First-principles data

Q: What does r2SCAN+rVV10 give for one CH4 molecule in densified a-SiO2 (at one cell's bottleneck, in a ring of 7 Si and 7 O atoms, centred 1.84 Å from the nearest atom of the undisturbed glass, closest contact H to O 1.82 Å) (remark: the glass is a bond-switching model)?
A: The length of the hop over the barrier is 4.9 Å, the largest net move of an atom of the glass in the hop over the barrier is 0.9 Å, the barrier of that single hop from its shallower side (at coarser settings) is 1.62 eV and the barrier of that single hop from its deeper side (at coarser settings) is 1.72 eV.

Task: estimate the r2SCAN+rVV10 result for one Xe atom in amorphous SiCN:H dielectric whose H atomic fraction is 39% (represented by Si36N22C28H54) (at one cell's bottleneck, centred 2.03 Å from the nearest atom of the undisturbed glass, closest contact Xe to H 2.32 Å) (remark: the glass is a bond-switching model).
Answer: length of the hop over the barrier 5.5 Å, largest net move of an atom of the glass in the hop over the barrier 3.0 Å, barrier of that single hop from its shallower side (at coarser settings) 0.72 eV and barrier of that single hop from its deeper side (at coarser settings) 1.32 eV

Q: What does r2SCAN+rVV10 give for one HF molecule in a-SiC:H with 42 at.% H (modeled as Si40C44H60) (at one cell's bottleneck, in a ring of 12 Si and 12 C atoms, centred 1.52 Å from the nearest atom of the undisturbed glass, closest contact H to H 1.15 Å) (remark: the glass is a bond-switching model)?
A: The length of the hop over the barrier is 4.1 Å, the largest net move of an atom of the glass in the hop over the barrier is 0.3 Å, the barrier of that single hop from its shallower side (at coarser settings) is 0.68 eV and the barrier of that single hop from its deeper side (at coarser settings) is 1.00 eV.

Q: What does r2SCAN+rVV10 give for one HF molecule in P2O5-SiO2 glass with an atomic ratio Si:P of 8:1 (model composition Si32P4O74) (at one cell's bottleneck, in a ring of 7 Si, 2 P and 9 O atoms, centred 2.3 Å from the nearest atom of the undisturbed glass, closest contact H to O 1.70 Å) (remark: the glass is a bond-switching model)?
A: The length of the hop over the barrier is 3.8 Å, the largest net move of an atom of the glass in the hop over the barrier is 0.3 Å, the barrier of that single hop from its shallower side (at coarser settings) is 0.13 eV and the barrier of that single hop from its deeper side (at coarser settings) is 0.37 eV.

Task: estimate the r2SCAN+rVV10 result for one Kr atom in silicon oxycarbide (amorphous, 9 at% C, 0 at% H, model formula Si42C10O64) (at one cell's bottleneck, in a ring of 9 Si and 9 O atoms, centred 2.46 Å from the nearest atom of the undisturbed glass, closest contact Kr to O 2.66 Å) (remark: the glass is a bond-switching model).
Answer: length of the hop over the barrier 5.5 Å, largest net move of an atom of the glass in the hop over the barrier 0.1 Å, barrier of that single hop from its shallower side (at coarser settings) 0.84 eV and barrier of that single hop from its deeper side (at coarser settings) 1.11 eV

Task: estimate the r2SCAN+rVV10 result for one NO molecule in methyl-terminated OSG (SiCOH) with Me/Si ≈ 0.33 (Si30C10O55H30 cell) (at one cell's bottleneck, centred 2.06 Å from the nearest atom of the undisturbed glass, closest contact N to H 2.42 Å) (remark: the glass is a bond-switching model; the search can miss sites where the gas takes an electron or reacts; the gas only turns or shifts at the saddle; the top is approximate, as no saddle converged).
Answer: length of the hop over the barrier 0.7 Å and largest net move of an atom of the glass in the hop over the barrier 0.8 Å